Computed values

| Compound | System | Theory | Remark | Result |
|---|---|---|---|---|
| amorphous HfO2 with 6.7 OH groups/nm² | C atom (in C6H17HfN2O; bonded to 2 H, N and C; 1.1 Å below the adsorbate-free surface's top heavy atom) of the adsorbed product of the step O-Hf(NEtMe)3* + H2O → O-Hf(NEtMe)2(OH)* + HNEtMe (earlier: Hf(NEtMe)4 binds at O-H and loses NEtMe as HNEtMe), coverage 0.84 per nm² | PBEsol ΔSCF on r2SCAN+rVV10 geometries | its lab check passed, but had no case like this; one small patch, and a learned potential made the glass; the product may have lower forms | core-level C 1s binding energy (from the vacuum level of the adsorbate-free surface, calibrated to one measured line) 289.58 eV |
| single Mg adatom at a type-A step edge (square microfacet) of Ru(0001) | - | transition-state theory on r2SCAN+rVV10 with PBEsol's prefactor | this method missed its lab check on barriers; the program warned about an electronic state; the slab's magnetism may be an artefact; only a scale, as the barrier is under 3 kT | rate per path of hopping on the terrace (25 °C) 1.8e+11 s⁻¹; rate per path of hopping on the terrace (100 °C) 3.1e+11 s⁻¹; rate per path of hopping on the terrace (250 °C) 5.5e+11 s⁻¹; rate per path of hopping on the terrace (400 °C) 7.7e+11 s⁻¹ |